DFT results

Compound; Case; Theory; Remark; Quadrupole coupling eQVzz/h of ²⁷Al [MHz]; Net spin on the atom (in its Voronoi cell) [electrons]
α-alumina; H_i center, charge 0, spin 1/2, about S6 symmetry, nucleus: Al with 6 O at 1.85 to 1.97 Å, 5.51 Å from the atom with the most spin, mean of 6 alike; DD-PBE0 on HSE06 geometries; this charge is never the stable one; 2.03; 0.000